Computed values

Crystal & System & Functional & Remark & Shortest bond length Mo-Mo [Å] & Longest bond length Mo-Mo [Å] & Bond length Mo-Cl (to the adsorbate) [Å] \\
\hline
pristine Mo(110) & surface Mo atom (bonded to 10 Mo, and to Cl of the adsorbate; level with the adsorbate-free surface's top heavy atom; one of 3 alike) beside reacted SiMe3Cl (split into C3H9Si (on Mo) and Cl (on Mo)), coverage 0.89 per nm² & r2SCAN+rVV10 & other products may be lower & 2.66 & 3.15 & 2.58 \\